Simulation summary

AlBNP (P3m1) (+1.6% equibiaxial strain in (0001)) was studied in GGA-PBE, where its ΔE vs. the undeformed cell equals 7.388 meV per atom and its average in-plane normal stress (+ tensile, − compressive) equals 6.286 GPa.
zinc germanium nitride (R3̄m) (-1.2% equibiaxial strain in (0001)) was studied in PET-MAD-S 1.6+D3(BJ) (machine-learned potential), where its ΔE vs. the undeformed cell equals 4.985 meV per atom and its average in-plane normal stress (+ tensile, − compressive) equals -7.279 GPa.
Within GGA-PBE, LiI (Fm-3m) (-1% uniaxial strain along [001]) is found to have a ΔE vs. the undeformed cell of 0.251 meV per atom and a uniaxial stress (+ tensile, − compressive) of -0.296 GPa.
Within PET-MAD-S 1.6 (machine-learned potential), diyttrium carbide (R3̄m) (-1% equibiaxial strain in (0001)) is found to have a ΔE vs. the undeformed cell of 2.174 meV per atom and an average in-plane normal stress (+ tensile, − compressive) of -1.579 GPa.
brucite (MgH₂O₂) (under uniaxial strain of +0.5% in the [112̄0] direction) was studied in PET-OMat-S+D3(BJ) (machine-learned potential), where its ΔE vs. the undeformed cell equals 0.079 meV per atom and its uniaxial stress (+ tensile, − compressive) equals 0.698 GPa.
Within GGA-PBEsol, zinc-blende indium phosphide (F4̄3m) (biaxially strained by +2% in the (111) plane, cell otherwise fixed) is found to have a ΔE vs. the undeformed cell of 9.725 meV per atom and an average in-plane normal stress (+ tensile, − compressive) of 2.955 GPa.
GeSi3 (Fmm2) (-1% uniaxial strain along [100]) was studied in GFN1-xTB (tight binding), where its ΔE vs. the undeformed cell equals 0.883 meV per atom and its uniaxial stress (+ tensile, − compressive) equals -1.198 GPa.
face-centered cubic aluminum (-1% equibiaxial strain in (110)) was studied in RPBE (remark: doubtful: the k-mesh, or the interpolation on it, may be too coarse), where its ΔE vs. the undeformed cell equals 0.471 meV per atom and its average in-plane normal stress (+ tensile, − compressive) equals -0.896 GPa.
wurtzite aluminum nitride (P6₃mc) (-1.2% equibiaxial strain in (0001)) was studied in PET-OMAD-S (machine-learned potential), where its ΔE vs. the undeformed cell equals 4.387 meV per atom and its average in-plane normal stress (+ tensile, − compressive) equals -5.713 GPa.
zinc-blende silicon carbide (under uniaxial strain of -1.6% in the [110] direction) was studied in Tersoff (force field), where its ΔE vs. the undeformed cell equals 3.740 meV per atom and its uniaxial stress (+ tensile, − compressive) equals -7.224 GPa.
Within GGA-PBE, alpha-germanium telluride (R3m) (+1% equibiaxial strain in (0001)) is found to have a ΔE vs. the undeformed cell of 1.361 meV per atom and an average in-plane normal stress (+ tensile, − compressive) of 0.864 GPa.
rutile-type osmium dioxide (-3% equibiaxial strain in (110)) was studied in PET-OMat-S (machine-learned potential), where its ΔE vs. the undeformed cell equals 44.58 meV per atom and its average in-plane normal stress (+ tensile, − compressive) equals -22.82 GPa.
Within MS2, ordered Ge₀.₇₅Si₀.₂₅ (P4̄m2) (+3% equibiaxial strain in (001)) is found to have a ΔE vs. the undeformed cell of 17.20 meV per atom and an average in-plane normal stress (+ tensile, − compressive) of 4.108 GPa.
cristobalite-type boron arsenate (I4̄) (+1% equibiaxial strain in (001)) was studied in MACE-MPA-0 (machine-learned potential), where its ΔE vs. the undeformed cell equals 0.472 meV per atom and its average in-plane normal stress (+ tensile, − compressive) equals 0.610 GPa.
Al₃NP₂ (P3m1) (-0.8% equibiaxial strain in (112̄0)) was studied in PET-OMat-S (machine-learned potential), where its ΔE vs. the undeformed cell equals 1.321 meV per atom and its average in-plane normal stress (+ tensile, − compressive) equals -1.566 GPa.
ω-titanium (under uniaxial strain of +1% in the [11̄00] direction) was studied in GFN1-xTB (tight binding), where its ΔE vs. the undeformed cell equals 1.177 meV per atom and its uniaxial stress (+ tensile, − compressive) equals 1.513 GPa.